First-principles data

WIrPt2 (I-4m2), (114) facet | r2SCAN | work function φ: 5.03 eV